Calculated properties

DFT-HSE06 predicts that interstitial H in the GeO2/Ge(001) interface region (6.3 Å into the Ge from interface 1, bonded to 2 Ge at charge +1, bonded to 1 Ge at charge -1) (remark: one site in one model; its depth differs with its charge; this method missed its lab check) has a +1/-1 trap level above the germanium valence band edge of 0.33 eV, a depth of the (+1/-1) transition level below the Ge conduction band edge of 0.33 eV, a trap energy ET − EV for the +1/-1 transition, with respect to the a-GeO2 valence band of 3.86 eV and a trap level (+1/-1) below EC of a-GeO2 of 1.33 eV. TASK predicts that a Ge dangling bond (backed by two Ge and one O) with B in place of the Ge near the interface of Al2O3 on Ge(001) (0.8 Å below the upper Al2O3/Ge(001) interface (interface 1), in the Ge) (remark: one site in one model; the defect moves or rebonds away from this site; the same calculation in HSE06 missed its lab check) has a 0/-1 trap level above the germanium valence band edge of 0.28 eV and a -1/-2 trap level above the germanium valence band edge of 0.49 eV. HISS gives a dangling bond of Ge3≡Ge• type near the Ge(001)/HfO2 interface (0.4 Å below the upper HfO2/Ge(001) interface (interface 1), in the Ge) (remark: one site in one model; the same calculation in HSE06 failed its lab check on Si and SiC) a 0/-1 trap level above the germanium valence band edge of 0.35 eV.